DFT results

formula; symmetry; case; functional; remark; result
ordered SrIn₀.₅Ga₁.₅O₄; #166; -; r2SCAN+D3(BJ)-ATM; -; calculated band gap Eg 2.54 eV
Ba2Cd; I4/mmm; (110) surface, 17.8 Å film; r2SCAN+SOC; -; electron work function 2.48 eV
Cu₂PtY₃Cd₂Mg; #38; -; LDA; doubtful: it includes the strain energy of another functional's geometry; ΔEf -0.45 eV atom⁻¹
VTi₂O₅; #15; neutral native O interstitial (Oᵢ), calculated in a cell of 32 atoms; r2SCAN; -; maximum atom-resolved spin moment 1.808 Bohr magnetons
Al₂Bi₂BaO₇; #155; Cd atom occupying an Al lattice site (CdAl), 25% Cd-doped; AM05; -; "cell spin magnetic moment 1 Bohr magnetons; maximum atom-resolved spin moment 0.275 Bohr magnetons"
SnSrRb₂Te₄; #121; (001) face, t_film = 11.9 Å; LDA; -; conduction band minimum below the vacuum level 4.34 eV
Ni₂W₃N; #213; neutral Ni vacancy (VNi), calculated in a cell of 24 atoms; r2SCAN; doubtful: the result may have an error that comes from the set-up or the analysis; mean radial displacement of the defect's first coordination shell (positive outward) -0.005 Å
RuIr₄Cr; #38; -; PBEsol; -; "electronic density of states near the Fermi level (within about 0.4 eV) 0.831 states/eV per atom; alloy formation enthalpy from the Amm2 parent compounds CrRu₅ and CrIr₅ -59.19 meV atom⁻¹"
SrPd5Bi2; -; (001) film, about 12 Å thick (on the ordered crystal's own axes); HSE06; -; calculated band gap Eg 0.00 eV
Cu₃Pd₃Pt; #148; neutral Pd vacancy (VPd), 28-atom supercell, referenced to the pure elements; PBEsol; -; formation energy E_f 1.46 eV
TlNaO₂; #141; (101) face, t_film = 8.5 Å; HSE06; -; calculated band gap Eg 2.26 eV
silver copper sulfide; #62; -; BLYP+D3; doubtful: it includes the strain energy of another functional's geometry; ΔEf -0.34 eV atom⁻¹
CeRuSi3; I4mm; -; r2SCAN+SOC; -; electronic density of states near the Fermi level (within about 0.2 eV) 0.813 states/eV per atom
Sn₃TiS₆Se₂; #156; neutral Se vacancy (VSe) (site 1 of 2), calculated in a cell of 36 atoms; r2SCAN+D3(BJ)-ATM; doubtful: the cells may differ in a second way, such as a distortion that only some of them made, so their differences needn't come from the stated change; "calculated maximum gap around the Fermi energy 0.315 eV; calculated ε(lowest unoccupied) − ε(highest occupied) 0.315 eV"
B7N5P2; R3m; Te substituting for P (site 1 of 2), 16.7% Te; HSE06; -; electronic density of states near the Fermi level (within about 0.4 eV) 0.065 states/eV per atom
CaTeO4; P2/c; Sb substituting for Ca, 1 in 8; PET-OMAD-S+D3(BJ) (machine-learned potential); -; substitution energy 4.42 eV